First-principles data

| Crystal | Symmetry | Case | Functional | Remark | Result |
|---|---|---|---|---|---|
| L12 FeNi3 | Pm-3m | substitutional Nb impurity at the Fe site, on 1 of 8 sublattice sites | OFR2 | doubtful: it includes the strain energy of another functional's geometry | substitution energy -0.34 eV |
| SiGe | C2 | (100) facet, 3.5 Å film with H-terminated surfaces | TPSS | - | VBM depth below vacuum 5.97 eV |
| Zn5Mg2O7 | C2/m | - | HSEsol | - | computed maximum bandgap in the neighbourhood of the Fermi energy 3.482 eV; computed E_LUMO − E_HOMO 3.482 eV |
| Al4Ni2IrRu | R-3m | (11-20) facet, 10.4 Å thick film | SOGGA | doubtful | density of states N(E) averaged over approximately E_F ± 0.2 eV 0.452 states/eV per atom |
| PtRhFeMg | F-43m | substitutional Ni impurity at the Rh site, on 1 of 8 sublattice sites | PET-OMat-S (machine-learned potential) | - | substitution energy 0.60 eV |
| CaBi | P4/mmm | (110) surface, 5.2 Å film | BEEF-vdW | - | surface energy γ 0.54 J/m² |
| VTlAgF6 | F-43m | - | DFT-PBEsol | - | density of states N(E) averaged over approximately E_F ± 0.4 eV 0.467 states/eV per atom; degree of spin polarisation around E_F 99.94 %; largest atomic spin magnetic moment 0.783 Bohr magnetons |
| AgCuCa2Te2F2 | P-4m2 | - | WC | doubtful: it includes the strain energy of another functional's geometry | mixing energy relative to CaCuTeF and CaAgTeF in the P4/nmm structure 20.43 meV atom⁻¹ |
| Ir4In3YO14 | R-3m | - | SevenNet-l3i5 (machine-learned potential) | - | formation enthalpy -1.38 eV atom⁻¹ |
| zinc-blende CdTe | F-43m | Pb substituting for Cd, 1 in 16 | DFT (r2SCAN) | - | a 6.604 Å; average bond length at the dopant site (4 nearest neighbors) 3.105 Å; per-atom volume change ΔV/V_0 2.140 % |
| Heusler GaMnCo2 | Fm-3m | (110) facet, 8.0 Å thick film | rSCAN | doubtful: it includes the strain energy of another functional's geometry | surface energy γ 2.22 J/m² |
| Ca2Cu2Ga | C2/c | (010) surface, 8.3 Å film | DFT-PBEsol | - | work function 3.12 eV |
| TiPt2CuAl2 | P2/m | - | DFT (r2SCAN) | - | density of states N(E) averaged over approximately E_F ± 0.4 eV 0.413 states/eV per atom |
| VNb2Si2 | P4/mbm | - | PET-OMat-S (machine-learned potential) | - | mean atomic volume 15.2 Å^3/atom |
| Al4Rh3Mn | P4/mmm | - | DFT (r2SCAN) | - | density of states N(E) averaged over approximately E_F ± 0.4 eV 0.339 states/eV per atom; degree of spin polarisation around E_F 3.88 %; largest atomic spin magnetic moment 2.733 Bohr magnetons |
| SbTe | P-3m1 | - | hybrid DFT (HSE06) | - | computed E_LUMO − E_HOMO 0.054 eV |
| SnZnRh | F-43m | - | AM05 | - | density of states N(E) averaged over approximately E_F ± 0.4 eV 0.464 states/eV per atom |
| Ga3Pt2La2Ge3 | C2 | - | DFT-PBEsol | - | density of states N(E) averaged over approximately E_F ± 0.4 eV 0.298 states/eV per atom; mixing energy relative to LaPtGa3 and LaPtGe3 in the I4mm structure -24.31 meV atom⁻¹ |
| V3B2 | P4/mbm | substitutional Ir impurity at the vanadium site (12-fold site), on 1 of 18 sublattice sites | DFT-PBEsol | - | density of states N(E) averaged over approximately E_F ± 0.4 eV 0.431 states/eV per atom |
| Fe6YSi6 | P6/mmm | - | PET-OMat-S (machine-learned potential) | - | isotropic shear modulus μ (Hill approximation) 88.14 GPa; Young's modulus E in the Hill approximation 224.8 GPa; stiffness matrix element C11 266.5 GPa; stiffness matrix element C12 136.3 GPa; stiffness matrix element C13 79.33 GPa; stiffness matrix element C33 380.0 GPa |
| Ga2Au3Pd3 | P-62m | substitutional Li impurity at the Pd site, on 1 of 9 sublattice sites | DFT (r2SCAN) | - | density of states N(E) averaged over approximately E_F ± 0.4 eV 0.352 states/eV per atom |
| MnP-type PdSi | - | substitutional Cu impurity at the Pd site, on 1 of 16 sublattice sites | MACE-MPA-0 (machine-learned potential) | - | substitution energy 1.40 eV |
| SnNiNb | P63/mmc | substitutional In impurity at the Sn site, on 1 of 12 sublattice sites | SOGGA11 | - | substitution energy 0.60 eV |
| CdInGaGeN4 | I-4 | - | BLYP+D3 | - | formation enthalpy -0.33 eV atom⁻¹ |
| GaPSe4 | P-42c | S substituting for Se, 1 in 32 | TM | doubtful: it includes the strain energy of another functional's geometry | substitution energy -0.27 eV |
| Ga6PAs3Sb2 | C222 | neutral interstitial O atom, cell size N_atoms = 24 | SCAN | - | computed maximum bandgap in the neighbourhood of the Fermi energy 0.442 eV; computed E_LUMO − E_HOMO 0.442 eV |
| VCoO4 | Cmcm | (110) facet, 13.5 Å thick film | HISS | doubtful | VBM depth below vacuum 7.01 eV |
| ScBN2 | C2/m | (001) facet, 14.6 Å thick film | DFT-PBEsol | - | work function 4.39 eV |
| Nb8Ir | I4/mmm | (100) surface, 19.4 Å film | MS1 | doubtful: it includes the strain energy of another functional's geometry | surface energy γ 2.87 J/m² |
| Ga5CuTe8 | C2 | neutral missing Te atom (site 3 of 4), 42-atom supercell, elemental reference states | hybrid DFT (HSE06) | doubtful: it includes the strain energy of another functional's geometry | ΔE_f 1.95 eV |
| CsMnBiCl6 | P312 | neutral Cl interstitial, 27-atom cell | HSE06+SOC | - | computed E_LUMO − E_HOMO 1.717 eV; net spin magnetization integrated over the cell 13.99 Bohr magnetons; largest atomic spin magnetic moment 4.574 Bohr magnetons; largest orbital moment magnitude on any atom 0.006 Bohr magnetons |
| GaY2Te | Cmcm | (001) facet, 6.2 Å thick film | HISS | - | computed band gap 0.00 eV |